Relaxed structures from a DFT study of these cases:
- an N dangling bond (backed by three Ga) with added Cl near the interface of Si3N4 on the polar faces of Al0.25Ga0.75N
- an N dangling bond (backed by three Ga) near the interface of Si3N4 on the polar faces of Al0.25Ga0.75N

They can include metastable forms and reference structures, such as a clean host or a free molecule. Learned potentials proposed many of the starting structures, and made any amorphous part.

A periodic cell (Al20ClGa55H20N146Si50, charge -2), relaxed in r2SCAN:
292
Lattice="11.4786 0 0 -0.4415 11.4701 0 -0.3003 -0.2072 23.7841" pbc="T T T"
N 10.205 1.201 0.44
N 0.072 6.616 0.545
N 9.169 4.402 0.686
N 6.995 1.973 0.788
N 3.832 2.698 0.833
N 0.753 3.519 0.835
N 6.088 5.018 0.779
N 10.58 9.664 0.817
N 4.331 11.07 0.77
N 1.647 0.404 0.935
N 2.133 8.891 0.851
N 7.489 10.395 0.942
N 3.112 5.785 0.964
N 5.211 8.033 0.958
Ga 8.748 2.496 1.23
Al 0.412 1.67 1.333
Al 9.261 10.947 1.282
Ga 6.569 0.256 1.411
Ga 3.372 0.879 1.429
Ga 5.691 3.181 1.397
Ga 10.948 4.876 1.399
Ga 1.805 7.035 1.382
Ga 10.164 7.836 1.372
Al 0.845 10.177 1.414
Ga 2.581 4.081 1.458
Ga 7.837 5.553 1.49
Al 4.771 6.253 1.472
N 8.384 7.323 1.499
Ga 7.018 8.587 1.509
Ga 3.903 9.331 1.513
N 8.805 2.485 3.245
N 9.237 10.919 3.21
N 0.367 1.741 3.258
N 10.975 4.834 3.316
N 0.886 10.085 3.326
N 6.538 0.202 3.359
N 3.501 0.941 3.378
N 5.652 3.296 3.359
N 2.581 4.039 3.41
N 7.808 5.431 3.437
N 4.836 6.309 3.393
N 1.773 7.098 3.383
N 10.239 7.865 3.365
N 3.89 9.321 3.435
N 6.901 8.653 3.466
Ga 8.358 7.328 3.728
Ga 1.697 0.439 3.912
Ga 10.104 1.215 3.924
Ga 7.006 2.003 3.916
Al 3.059 5.812 3.927
Ga 10.575 9.653 3.942
Ga 3.904 2.735 3.985
Ga 0.806 3.504 3.957
Ga 9.213 4.253 3.963
Al 6.086 5.023 3.996
Ga 0.009 6.591 4.014
Al 5.219 8.075 4.014
Al 2.141 8.848 3.999
Ga 7.457 10.418 3.958
Ga 4.358 11.133 4.026
N 8.342 7.346 5.822
N 1.7 0.448 5.891
N 10.103 1.211 5.885
N 6.991 1.943 5.896
N 3.897 2.732 5.931
N 0.781 3.524 5.918
N 9.268 4.273 5.915
N 6.094 5.02 5.88
N 2.999 5.825 5.856
N 5.183 8.113 5.899
N 2.163 8.84 5.904
N 10.544 9.654 5.894
N 7.429 10.451 5.919
N -0.014 6.532 5.964
N 4.374 11.118 5.983
Ga 7.884 5.566 6.441
Ga 6.999 8.612 6.447
Al 6.554 0.198 6.524
Ga 8.766 2.481 6.505
Ga 5.672 3.239 6.532
Ga 2.572 4.034 6.518
Al 10.991 4.782 6.523
Ga 4.774 6.306 6.514
Al 1.726 7.081 6.496
Ga 10.095 7.853 6.479
Al 3.896 9.353 6.518
Ga 9.212 10.904 6.539
Ga 3.457 0.948 6.56
Ga 0.387 1.721 6.55
Ga 0.833 10.133 6.55
N 6.533 0.201 8.431
N 8.756 2.479 8.448
N 10.996 4.771 8.418
N 7.826 5.539 8.401
N 1.729 7.085 8.384
N 10.102 7.897 8.444
N 6.943 8.61 8.418
N 3.917 9.32 8.409
N 3.418 0.986 8.525
N 0.415 1.683 8.525
N 5.629 3.264 8.491
N 2.611 3.99 8.482
N 4.822 6.301 8.474
N 0.844 10.179 8.523
N 9.209 10.901 8.493
Ga 9.193 4.297 9.002
Al 6.108 5.019 9.027
Ga -0.046 6.593 9.006
Ga 8.311 7.344 8.982
Al 5.221 8.079 9.008
Ga 10.086 1.218 9.108
Ga 6.98 1.981 9.086
Al 3.897 2.741 9.101
Ga 0.842 3.499 9.128
Ga 3.019 5.8 9.086
Ga 2.15 8.847 9.111
Ga 7.424 10.386 9.069
Ga 4.307 11.121 9.062
Al 1.713 0.437 9.168
Ga 10.553 9.672 9.177
N 9.187 4.291 10.925
N 6.118 4.987 10.923
N -0.027 6.63 10.93
N 8.33 7.364 10.895
N 5.195 8.077 10.896
N 3.897 2.75 10.999
N 2.956 5.829 11.031
N 7.422 10.396 11.036
N 4.256 11.037 11.002
N 1.677 0.438 11.089
N 10.064 1.278 11.051
N 7.034 1.968 11.056
N 0.815 3.479 11.125
N 2.166 8.798 11.076
N 10.547 9.738 11.201
Ga 10.957 4.851 11.503
Ga 4.777 6.261 11.541
Ga 6.969 8.578 11.541
Ga 6.458 0.155 11.585
Al 8.782 2.562 11.569
Ga 5.665 3.218 11.622
Ga 7.855 5.599 11.55
Ga 10.082 7.883 11.587
Al 3.914 9.255 11.597
Ga 3.463 0.953 11.712
Al 0.347 1.692 11.653
Al 1.657 7.06 11.665
Ga 2.598 4.046 11.78
Ga 9.122 11.008 11.761
Ga 0.926 10.104 11.881
H 0.232 1.499 13.229
H 3.674 1.103 13.283
N 6.093 0.025 13.417
N 8.941 2.926 13.372
N 10.779 5.179 13.418
N 4.989 6.106 13.439
N 6.944 8.255 13.418
N 8.049 5.728 13.458
N 1.371 7.147 13.528
N 9.954 7.785 13.472
N 4.021 8.694 13.541
N 2.951 4.267 13.648
N 5.576 3.141 13.72
N 9.022 -0.012 13.8
H -0.031 4.517 13.849
N 1.527 9.829 13.824
H 6.549 3.398 13.928
Si 9.14 4.547 13.916
H 4.227 9.623 13.945
Si 8.35 7.372 13.977
Si 5.45 7.621 14.03
Si -0.238 6.82 14.094
Si 4.55 4.655 14.205
H 0.45 2.645 14.298
Si 2.338 8.347 14.317
H 9.332 10.975 14.374
Si 5.62 1.351 14.459
Si 6.957 11.185 14.479
Si 8.853 1.715 14.565
N 0.551 3.399 14.989
N 7.27 1.386 15.146
Si 2.169 3.906 15.116
Si 0.847 10.596 15.133
N 1.527 0.798 15.386
N 10.628 10.691 15.504
N 9.199 4.32 15.586
N 3.369 2.742 15.7
N 5.625 7.682 15.738
N 8.383 7.756 15.669
N 4.663 0.475 15.768
N 10.104 1.851 15.764
N -0.407 6.748 15.819
N 6.571 10.17 15.766
N 4.712 4.841 15.934
Si 10.62 3.47 16.027
N 2.761 8.074 16.005
Si 3.018 1.181 16.141
Si -0.104 0.805 16.153
H 9.044 5.125 16.181
N 1.958 5.267 16.228
Si 7.012 8.569 16.267
Si 9.771 7.594 16.688
Si 4.318 7.966 16.744
Si 4.537 3.352 16.83
N 1.189 10.005 16.767
Si 5.263 10.862 16.78
H 6.432 2.08 16.91
Si 3.443 5.407 17.045
Si 0.498 5.779 16.981
Si -0.506 10.142 17.163
N 4.188 9.606 17.39
N -0.382 4.228 17.454
Si 2.432 9.197 17.48
N 5.704 2.378 17.566
N 10.114 8.888 17.648
H 6.832 6.049 17.673
N 2.585 1.363 17.789
N -0.173 0.31 17.858
N 9.427 6.407 17.899
N 4.039 6.723 17.94
N 6.876 0.128 18.013
N 3.494 4.014 18.042
N 7.042 8.794 17.968
H 2.007 0.631 18.179
N 0.642 6.814 18.389
H 8.741 2.22 18.59
Si 7.963 6.018 18.62
Si 7.429 10.365 18.696
Si 2.662 2.75 18.785
Si 10.082 3.966 18.903
Si 5.941 1.291 18.992
N 9.681 2.274 18.97
N 8.357 4.459 19.21
Si 10.579 6.667 19.162
Si 10.369 0.731 19.26
N 2.019 8.914 19.255
N 8.984 10.751 19.432
Si 6.51 8.154 19.531
Si 4.27 6.306 19.669
N 4.987 -0.035 19.79
N 1.288 3.053 19.812
Si 1.592 7.292 19.803
N 10.957 5.088 19.892
N 3.793 2.321 19.978
N 5.413 4.921 20.015
N 7.558 6.933 20.026
N 2.568 5.881 20.104
N 4.899 7.962 20.089
N 6.652 9.79 20.138
N 6.401 2.503 20.21
N 9.964 7.83 20.218
Si 7.101 4.088 20.294
N 2.131 0.32 20.356
Si 1.115 4.691 20.448
Si 9.862 9.502 20.447
Si 3.768 0.754 20.629
Si 4.89 3.376 20.607
Si 4.817 9.77 20.637
Si 1.708 10.074 20.564
Si 1.127 1.622 20.897
N 10.983 1.001 20.99
N 0.005 9.918 21.03
Si 8.678 7.405 21.367
N 0.775 7.354 21.455
H 0.298 8.257 21.508
N 3.196 9.885 21.558
H -0.15 10.771 21.564
Si 7.312 10.36 21.657
N 8.718 9.272 21.761
N 8.314 0.532 21.931
N 7.32 4.363 22.037
H 7.512 1.105 22.208
N 0.8 4.83 22.17
N 9.583 6.058 22.233
N 5.61 10.26 22.217
N 4.051 0.93 22.318
Si 9.81 1.359 22.345
N 4.52 3.578 22.27
N 1.663 2.296 22.394
N 10.112 3.105 22.381
H 5.051 5.982 22.393
Si -0.134 6.242 22.499
Si 8.94 4.463 22.704
Cl 6.944 7.427 22.685
Si 5.704 4.748 22.81
Si 4.096 10.848 22.807
Si 3.415 2.395 22.895
Si 0.379 3.371 22.893
H 1.909 8.659 23.614
H 10.254 9.436 23.575
H 4.909 7.853 23.721
H 6.946 10.077 23.747

A periodic cell (Al20ClGa55H20N146Si50, charge -1, net moment 1 μB), relaxed in r2SCAN:
292
Lattice="11.4786 0 0 -0.4415 11.4701 0 -0.3003 -0.2072 23.7841" pbc="T T T"
N 10.19 1.199 0.452
N 0.068 6.62 0.55
N 9.164 4.407 0.684
N 6.982 1.976 0.802
N 3.822 2.7 0.84
N 0.744 3.519 0.838
N 6.075 5.023 0.776
N 10.565 9.676 0.802
N 4.309 11.068 0.775
N 2.119 8.894 0.851
N 1.635 0.412 0.953
N 3.098 5.79 0.976
N 5.199 8.044 0.983
N 7.468 10.396 0.964
Ga 8.739 2.493 1.222
N 8.357 7.345 1.211
Al 0.396 1.673 1.339
Ga 10.177 7.853 1.318
Al 9.244 10.954 1.282
Ga 6.546 0.259 1.404
Ga 3.362 0.88 1.435
Ga 5.677 3.184 1.396
Ga 10.943 4.872 1.396
Ga 1.797 7.042 1.387
Al 0.829 10.183 1.403
Ga 2.569 4.081 1.46
Ga 7.82 5.542 1.474
Al 4.757 6.258 1.473
Ga 6.982 8.618 1.545
Ga 3.881 9.34 1.524
N 8.789 2.506 3.247
N 9.219 10.931 3.215
N 0.351 1.749 3.264
N 10.96 4.84 3.315
N 10.124 7.843 3.31
N 0.854 10.073 3.321
N 6.525 0.198 3.362
N 3.488 0.946 3.386
N 5.651 3.313 3.362
N 2.568 4.045 3.413
N 7.812 5.511 3.412
N 4.82 6.318 3.397
N 1.737 7.108 3.387
N 3.882 9.324 3.447
N 6.929 8.622 3.476
Ga 1.678 0.44 3.909
Ga 10.09 1.232 3.929
Ga 6.995 2.006 3.916
Al 3.038 5.82 3.928
Ga 8.327 7.336 3.944
Ga 10.54 9.649 3.925
Ga 3.896 2.745 3.988
Ga 0.796 3.51 3.963
Ga 9.201 4.271 3.958
Al 6.077 5.042 3.993
Ga -0.032 6.6 3.998
Al 5.207 8.076 4.022
Al 2.126 8.854 4.005
Ga 7.451 10.43 3.966
Ga 4.345 11.142 4.037
N 1.689 0.456 5.889
N 10.093 1.221 5.889
N 6.984 1.952 5.898
N 3.89 2.744 5.934
N 0.77 3.537 5.922
N 9.253 4.291 5.911
N 6.097 5.035 5.877
N 2.992 5.837 5.858
N 8.332 7.355 5.902
N 5.182 8.124 5.905
N 2.155 8.849 5.907
N 10.53 9.651 5.882
N 7.42 10.455 5.924
N -0.033 6.551 5.952
N 4.367 11.127 5.991
Al 6.545 0.211 6.531
Ga 8.758 2.492 6.51
Ga 5.665 3.25 6.535
Ga 2.564 4.045 6.523
Al 10.98 4.795 6.526
Ga 7.872 5.555 6.49
Ga 4.767 6.315 6.522
Al 1.716 7.091 6.495
Ga 10.106 7.869 6.523
Ga 6.976 8.637 6.494
Al 3.887 9.363 6.525
Ga 0.824 10.143 6.55
Ga 9.207 10.913 6.541
Ga 3.447 0.959 6.562
Ga 0.379 1.732 6.554
N 6.534 0.214 8.437
N 10.99 4.787 8.422
N 7.825 5.551 8.431
N 1.724 7.095 8.386
N 6.943 8.623 8.445
N 3.917 9.328 8.416
N 3.417 0.999 8.527
N 0.414 1.697 8.529
N 8.755 2.499 8.455
N 5.628 3.28 8.495
N 2.608 4.003 8.487
N 4.824 6.313 8.482
N 10.104 7.909 8.47
N 0.842 10.19 8.524
N 9.21 10.913 8.495
Ga 9.196 4.31 9.028
Al 6.106 5.03 9.049
Ga -0.043 6.601 9.026
Ga 8.312 7.357 9.011
Al 5.22 8.09 9.027
Ga 10.084 1.233 9.111
Ga 6.979 1.996 9.093
Al 3.895 2.754 9.103
Ga 0.838 3.513 9.135
Ga 3.018 5.812 9.091
Ga 2.15 8.857 9.115
Ga 7.425 10.405 9.082
Ga 4.306 11.133 9.065
Al 1.713 0.451 9.171
Ga 10.556 9.69 9.19
N 6.128 5.002 10.944
N -0.018 6.643 10.948
N 8.342 7.381 10.921
N 5.209 8.09 10.915
N 3.9 2.764 11.001
N 9.193 4.315 10.952
N 2.963 5.842 11.036
N 7.429 10.412 11.045
N 4.26 11.05 11.004
N 1.682 0.452 11.094
N 10.066 1.297 11.055
N 7.039 1.984 11.063
N 0.815 3.494 11.134
N 2.177 8.808 11.083
N 10.555 9.755 11.21
Ga 10.965 4.869 11.531
Ga 6.463 0.171 11.585
Al 8.786 2.582 11.581
Ga 5.667 3.231 11.63
Ga 7.86 5.622 11.587
Ga 4.782 6.275 11.552
Ga 10.096 7.9 11.602
Ga 6.983 8.597 11.563
Al 3.926 9.27 11.608
Ga 3.47 0.968 11.712
Al 0.349 1.705 11.656
Al 1.668 7.071 11.678
Ga 2.602 4.058 11.781
Ga 9.129 11.026 11.76
Ga 0.939 10.116 11.879
H 0.225 1.503 13.231
H 3.694 1.121 13.285
N 6.093 0.025 13.414
N 8.946 2.952 13.386
N 5.006 6.119 13.447
N 6.981 8.285 13.448
N 10.793 5.209 13.456
N 8.075 5.776 13.501
N 1.394 7.152 13.546
N 9.992 7.823 13.493
N 2.95 4.286 13.649
N 4.054 8.702 13.554
N 5.573 3.151 13.722
N 9.025 0 13.8
N 1.558 9.828 13.826
H 6.546 3.404 13.937
H -0.017 4.541 13.876
Si 9.15 4.572 13.941
Si 8.398 7.422 14.014
Si 5.487 7.627 14.042
H 4.255 9.634 13.954
Si -0.213 6.851 14.123
Si 4.55 4.667 14.206
H 0.447 2.648 14.293
Si 2.378 8.345 14.321
Si 5.61 1.355 14.45
H 9.319 10.973 14.36
Si 6.956 11.195 14.476
Si 8.846 1.728 14.566
N 0.551 3.393 14.994
N 7.265 1.395 15.137
Si 2.17 3.908 15.114
Si 0.877 10.591 15.128
N 1.518 0.796 15.373
N 9.207 4.325 15.607
N 10.654 10.643 15.559
N 3.364 2.744 15.693
N 5.688 7.664 15.749
N 8.471 7.87 15.717
N 4.654 0.474 15.755
N 10.101 1.839 15.764
N 6.578 10.186 15.769
N 4.702 4.847 15.933
N -0.377 6.816 15.871
Si 10.622 3.46 16.029
N 2.805 8.046 16.004
Si -0.102 0.805 16.147
Si 3.017 1.182 16.129
H 9.054 5.118 16.219
N 1.951 5.263 16.234
Si 7.036 8.602 16.284
Si 4.37 7.936 16.747
Si 4.533 3.356 16.823
Si 9.813 7.612 16.771
N 1.267 10.01 16.762
Si 5.26 10.874 16.768
H 6.433 2.092 16.924
Si 0.505 5.764 17.003
Si 3.44 5.404 17.052
Si -0.382 10.202 17.194
N 4.235 9.585 17.371
N 11.088 4.215 17.463
Si 2.502 9.165 17.46
N 5.694 2.39 17.564
H 6.837 6.066 17.706
N 2.596 1.352 17.776
N 10.278 8.929 17.843
N -0.121 0.342 17.869
N 9.426 6.424 17.93
N 4.06 6.707 17.949
N 6.824 0.146 18.004
N 3.489 4.008 18.042
N 7.074 8.801 17.984
H 2.025 0.623 18.178
N 0.629 6.746 18.439
H 8.69 2.174 18.622
Si 7.955 6.029 18.666
Si 7.363 10.396 18.7
Si 2.688 2.727 18.785
Si 10.068 3.904 18.904
Si 5.882 1.297 18.999
N 9.647 2.23 18.957
N 8.369 4.458 19.217
Si 10.589 6.508 19.227
N 2.109 8.853 19.194
Si 10.357 0.706 19.264
N 8.96 10.721 19.3
Si 6.518 8.161 19.552
Si 10.052 9.298 19.599
Si 4.294 6.29 19.68
N 4.977 -0.068 19.8
N 1.338 3.026 19.833
Si 1.618 7.271 19.801
N 3.862 2.273 19.932
N 10.962 4.97 19.928
N 5.428 4.899 20.019
N 2.585 5.865 20.128
N 7.544 6.938 20.075
N 4.911 7.943 20.104
N 6.64 9.796 20.148
N 6.424 2.481 20.214
N 9.942 7.727 20.189
Si 7.113 4.063 20.299
N 2.143 0.317 20.361
Si 1.717 10.06 20.444
Si 1.154 4.655 20.47
N -0.029 9.9 20.475
Si 3.776 0.725 20.649
Si 4.911 3.352 20.612
Si 4.814 9.752 20.654
Si 1.128 1.593 20.906
N 10.983 0.965 20.983
H -0.383 10.685 21.029
N 0.746 7.376 21.432
Si 8.704 7.474 21.396
H 0.181 8.226 21.381
N 3.162 9.869 21.529
Si 7.356 10.258 21.69
N 8.329 0.469 21.918
N 8.625 9.155 21.882
N 7.322 4.334 22.036
H 7.512 1.049 22.12
N 0.815 4.83 22.186
N 9.596 6.054 22.234
N 5.583 10.199 22.24
N 4.048 0.913 22.332
Si 9.801 1.321 22.34
N 4.52 3.555 22.268
N 1.655 2.28 22.403
N 10.111 3.081 22.38
H 4.965 5.948 22.372
Si -0.134 6.24 22.498
Si 8.946 4.456 22.69
Si 5.698 4.754 22.796
Cl 6.946 7.195 22.823
Si 4.076 10.815 22.804
Si 3.412 2.38 22.902
Si 0.373 3.36 22.894
H 1.904 8.663 23.614
H 10.172 9.452 23.557
H 4.924 7.889 23.747
H 6.962 10.061 23.762

A periodic cell (Al20ClGa55H20N146Si50), relaxed in r2SCAN:
292
Lattice="11.4786 0 0 -0.4415 11.4701 0 -0.3003 -0.2072 23.7841" pbc="T T T"
N 10.181 1.209 0.455
N 0.053 6.627 0.538
N 9.164 4.429 0.676
N 6.972 1.988 0.794
N 3.816 2.706 0.834
N 0.743 3.522 0.834
N 6.064 5.017 0.778
N 2.098 8.9 0.842
N 10.538 9.686 0.786
N 4.298 11.074 0.775
N 1.619 0.415 0.942
N 3.085 5.8 0.961
N 8.22 7.366 0.955
N 5.181 8.058 0.981
N 7.444 10.409 0.972
Ga 8.732 2.495 1.224
Al 0.388 1.679 1.342
Ga 10.137 7.858 1.251
Al 9.224 10.968 1.282
Ga 6.524 0.28 1.414
Ga 3.344 0.886 1.431
Ga 5.659 3.179 1.409
Ga 10.946 4.872 1.395
Ga 1.783 7.051 1.387
Al 0.809 10.188 1.396
Ga 2.565 4.089 1.458
Ga 7.803 5.502 1.508
Al 4.739 6.264 1.473
Ga 3.85 9.352 1.526
Ga 6.91 8.684 1.617
N 8.774 2.514 3.244
N 10.057 7.83 3.231
N 9.199 10.938 3.21
N 0.339 1.753 3.262
N 10.947 4.841 3.308
N 0.831 10.07 3.311
N 6.509 0.204 3.366
N 3.471 0.949 3.38
N 5.639 3.317 3.366
N 2.558 4.051 3.406
N 7.801 5.53 3.409
N 4.804 6.324 3.392
N 1.713 7.113 3.379
N 3.865 9.327 3.445
N 6.918 8.621 3.499
Ga 1.661 0.44 3.911
Ga 10.08 1.238 3.931
Ga 6.981 2.012 3.928
Al 3.017 5.824 3.932
Ga 10.514 9.642 3.903
Ga 3.88 2.747 3.992
Ga 0.787 3.513 3.964
Ga 9.194 4.272 3.965
Al 6.056 5.047 3.999
Ga -0.063 6.609 3.975
Ga 8.309 7.337 3.982
Al 5.179 8.076 4.037
Al 2.106 8.858 4.005
Ga 7.439 10.45 3.986
Ga 4.326 11.148 4.043
N 1.675 0.456 5.886
N 10.081 1.223 5.886
N 6.973 1.955 5.901
N 3.877 2.746 5.933
N 0.758 3.541 5.919
N 9.239 4.294 5.908
N 6.086 5.038 5.876
N 2.978 5.84 5.855
N -0.054 6.559 5.929
N 8.319 7.356 5.913
N 5.169 8.126 5.91
N 2.141 8.852 5.903
N 10.513 9.644 5.86
N 7.406 10.458 5.93
N 4.354 11.13 5.991
Al 6.531 0.214 6.54
Ga 8.747 2.492 6.516
Ga 5.652 3.252 6.541
Ga 2.552 4.047 6.527
Al 10.968 4.801 6.522
Ga 7.858 5.552 6.502
Ga 4.752 6.316 6.531
Al 1.7 7.093 6.491
Ga 10.096 7.872 6.532
Ga 6.959 8.642 6.508
Al 3.872 9.367 6.531
Ga 0.807 10.143 6.546
Ga 9.198 10.913 6.542
Ga 3.433 0.96 6.567
Ga 0.368 1.735 6.556
N 6.525 0.215 8.44
N 10.982 4.79 8.417
N 7.816 5.551 8.435
N 1.713 7.094 8.38
N 6.935 8.624 8.45
N 3.909 9.329 8.418
N 3.408 0.999 8.527
N 0.406 1.698 8.526
N 8.747 2.499 8.455
N 5.62 3.28 8.496
N 2.6 4.004 8.486
N 4.815 6.313 8.484
N 10.095 7.91 8.471
N 0.832 10.19 8.518
N 9.203 10.912 8.491
Ga 9.19 4.31 9.031
Ga -0.05 6.601 9.03
Ga 8.305 7.358 9.018
Al 5.211 8.09 9.033
Ga 10.078 1.233 9.112
Ga 6.972 1.996 9.098
Al 3.887 2.753 9.107
Ga 0.831 3.515 9.135
Al 6.097 5.03 9.055
Ga 3.008 5.813 9.094
Ga 2.14 8.856 9.114
Ga 7.419 10.407 9.086
Ga 4.297 11.133 9.071
Al 1.705 0.451 9.17
Ga 10.548 9.691 9.193
N 6.123 5 10.947
N -0.022 6.642 10.95
N 8.339 7.379 10.924
N 5.207 8.088 10.918
N 3.897 2.762 11.003
N 9.189 4.313 10.952
N 2.959 5.841 11.038
N 7.427 10.411 11.045
N 4.257 11.049 11.009
N 1.679 0.452 11.094
N 10.062 1.295 11.054
N 7.035 1.981 11.065
N 0.812 3.494 11.133
N 2.174 8.805 11.08
N 10.552 9.753 11.209
Ga 10.962 4.866 11.53
Ga 6.46 0.167 11.589
Al 8.782 2.58 11.582
Ga 5.664 3.228 11.632
Ga 7.855 5.619 11.588
Ga 4.778 6.274 11.557
Ga 10.094 7.899 11.604
Ga 6.98 8.596 11.565
Al 3.923 9.268 11.61
Ga 3.467 0.967 11.715
Al 0.345 1.706 11.656
Al 1.665 7.07 11.678
Ga 2.6 4.056 11.783
Ga 9.126 11.025 11.761
Ga 0.938 10.115 11.872
H 0.22 1.508 13.233
H 3.705 1.119 13.288
N 6.099 0.013 13.42
N 8.944 2.949 13.386
N 10.793 5.204 13.455
N 8.075 5.772 13.502
N 5.01 6.115 13.452
N 1.396 7.15 13.548
N 9.994 7.82 13.496
N 6.984 8.285 13.451
N 4.06 8.696 13.556
N 5.581 3.144 13.724
N 2.959 4.278 13.651
N 9.03 -0.003 13.8
N 1.575 9.829 13.813
H 6.555 3.395 13.934
H -0.015 4.537 13.873
Si 9.149 4.568 13.94
Si 8.399 7.417 14.011
Si 5.493 7.623 14.044
H 4.261 9.63 13.952
Si -0.211 6.844 14.119
Si 4.561 4.66 14.208
H 0.449 2.655 14.292
Si 2.386 8.342 14.317
Si 5.617 1.348 14.449
H 9.329 10.973 14.353
Si 6.964 11.184 14.481
Si 8.848 1.724 14.565
N 0.558 3.393 15
N 7.27 1.386 15.142
Si 2.181 3.901 15.114
Si 0.9 10.605 15.107
N 1.535 0.808 15.363
N 10.676 10.655 15.532
N 9.207 4.324 15.608
N 3.38 2.742 15.7
N 8.474 7.858 15.717
N 4.666 0.469 15.762
N 10.105 1.841 15.764
N 5.697 7.657 15.755
N 6.595 10.177 15.782
N 4.72 4.842 15.938
N -0.374 6.799 15.87
Si 10.624 3.463 16.028
N 2.813 8.047 16.006
Si -0.088 0.816 16.128
Si 3.032 1.18 16.131
H 9.044 5.115 16.217
N 1.966 5.258 16.235
Si 7.045 8.591 16.294
Si 4.379 7.933 16.747
N 1.29 10.026 16.747
Si 4.55 3.351 16.829
Si 9.817 7.596 16.759
Si 5.274 10.868 16.77
H 6.441 2.079 16.921
Si 3.455 5.399 17.049
Si 0.521 5.758 16.995
Si -0.361 10.209 17.156
Si 2.516 9.171 17.449
N 4.252 9.581 17.379
N -0.389 4.219 17.464
N 5.71 2.379 17.571
N 2.605 1.349 17.779
H 6.819 6.098 17.791
N 10.308 8.928 17.801
N -0.12 0.336 17.854
N 9.417 6.438 17.95
N 6.851 0.133 18.013
N 3.504 4.007 18.047
N 4.068 6.705 17.95
N 7.102 8.78 18.005
H 2.034 0.619 18.178
N 0.647 6.747 18.43
H 8.749 2.163 18.502
Si 7.963 6.034 18.715
Si 7.386 10.382 18.71
Si 2.692 2.728 18.782
Si 10.083 3.902 18.908
Si 5.913 1.284 18.998
N 9.654 2.226 18.962
N 8.382 4.457 19.231
Si 10.612 6.508 19.213
N 2.126 8.855 19.188
Si 10.372 0.704 19.258
N 8.989 10.7 19.317
Si 10.117 9.311 19.52
Si 6.537 8.156 19.578
Si 4.305 6.282 19.671
N 4.993 -0.066 19.806
N 1.334 3.028 19.826
Si 1.638 7.272 19.792
N 3.85 2.286 19.948
N 10.973 4.978 19.93
N 5.448 4.896 20.008
N 2.598 5.863 20.128
N 4.931 7.929 20.122
N 6.423 2.47 20.222
N 7.558 6.938 20.164
N 9.983 7.761 20.157
N 6.657 9.792 20.161
Si 7.126 4.038 20.298
N 2.159 0.321 20.365
Si 1.736 10.065 20.435
Si 1.167 4.656 20.465
N -0.008 9.907 20.454
Si 3.791 0.735 20.648
Si 4.913 3.36 20.6
Si 4.82 9.751 20.655
Si 1.139 1.596 20.902
N 10.993 0.966 20.983
H -0.37 10.7 20.994
N 0.763 7.381 21.427
Si 8.793 7.487 21.353
H 0.208 8.237 21.38
N 3.171 9.87 21.528
Si 7.353 10.228 21.714
N 8.343 0.435 21.935
N 7.347 4.311 22.035
N 8.552 9.072 21.981
H 7.524 1.012 22.141
N 0.827 4.831 22.183
N 9.616 6.063 22.212
N 4.073 0.924 22.331
Si 9.807 1.315 22.34
N 4.515 3.588 22.26
H 5.211 6.003 22.32
N 5.585 10.172 22.255
N 1.667 2.285 22.399
N 10.121 3.08 22.377
Si -0.11 6.244 22.491
Si 8.966 4.449 22.677
Si 5.735 4.713 22.798
Si 4.077 10.817 22.804
Si 3.418 2.387 22.896
Si 0.385 3.362 22.891
Cl 7.134 7.057 23.164
H 10.151 9.481 23.541
H 1.891 8.668 23.606
H 4.907 7.924 23.747
H 6.909 10.068 23.776
